DFT results

[r2SCAN+D3(BJ)-ATM] SrInGaO4 (space group Imma): atomic volume = 14 Å3/atom
[DFT-r2SCAN] ordered BaYSb₀.₇₅As₀.₂₅ (space group Amm2): atomic volume = 35 Å3/atom
[DFT-PBEsol] CaSn2Bi2 (space group Cmcm): atomic volume = 28 Å3/atom
[SevenNet-l3i5 (machine-learned potential)] V₂CrPd (space group Ama2): atomic volume = 14 Å3/atom
[DFT-PBEsol] V₁₁Pt (space group Immm): atomic volume = 13 Å3/atom
[DFT-r2SCAN] TiPdAu₂ (space group Pmmn): atomic volume = 16 Å3/atom
[PET-OMAD-S (machine-learned potential)] Pd₆Cu₅Ge (space group Cmmm): atomic volume = 13 Å3/atom
[PET-OMat-S (machine-learned potential)] IrPdCuGa (space group F-43m): atomic volume = 14 Å3/atom
[DFT-r2SCAN] In2PAs (space group Pmc21): atomic volume = 27 Å3/atom
[PET-OMat-S (machine-learned potential)] YNi₂Al₂ (space group I4/mmm): atomic volume = 16 Å3/atom
[DFT-r2SCAN] Ba2SrCaBi2 (space group P-4m2): atomic volume = 41 Å3/atom
[SevenNet-l3i5 (machine-learned potential)] LaCoAl (space group P21/c): atomic volume = 21 Å3/atom
[SevenNet-0 (machine-learned potential)] Cu₂InSn (space group Pmmn): atomic volume = 19 Å3/atom
[SevenNet-0 (machine-learned potential)] Ca₅N₂Se₂ (space group C2/m): atomic volume = 22 Å3/atom
[DFT-r2SCAN] Be₂Zn₃SSe₄ (space group Cm): atomic volume = 20 Å3/atom
[rev-vdW-DF2] Ag₂BiF₈ (space group C2/m): atomic volume = 16 Å3/atom